Calculated properties

reaction of Si(CH₃)₂(CH₂Cl)(OSiH₃) with HF in water to give SiF(CH₃)₂(CH₂Cl) and SiH₃(OH), purely implicit solvation in pure water, undissociated molecules at 1 M by r²SCAN-D4/SMD//B3LYP-D4 (remark: checked against only a few measurements; the continuum hydrates HF too weakly) → ΔG at 25 °C -34.0 kJ mol⁻¹
the aqueous reaction CH3C(O)OOH + Si(OH)3(Si(GeH3)(SiH3)2) → CH3COOH + Si(OH)3(OSi(GeH3)(SiH3)2), undissociated molecules at 1 mol/L in pure water, no explicit solvent by LC-ωPBE-D3(BJ)/SMD//B3LYP-D4 (remark: checked against only a few measurements) → ΔG at 25 °C -505.7 kJ mol⁻¹
reaction of HBr with Cd(OH)(SH)(H₂O)₂ in water to give H₂S and CdBr(OH)(H₂O)₂, purely implicit solvation in pure water, undissociated molecules at 1 M by DLPNO-CCSD(T)/CBS//B3LYP-D4 plus ωB97M-V/SMD solvation (remark: checked against only a few measurements) → ΔG at 25 °C -65.5 kJ mol⁻¹
reaction of CH₃C(O)OOH with SiF₂(OH)(CH₂SiH₃) in water to give CH₃COOH and SiF₂(OH)(OCH₂SiH₃), purely implicit solvation in pure water, undissociated molecules at 1 M by LC-ωPBE-D3(BJ)/SMD//B3LYP-D4 (remark: checked against only a few measurements) → ΔG at 25 °C -297.1 kJ mol⁻¹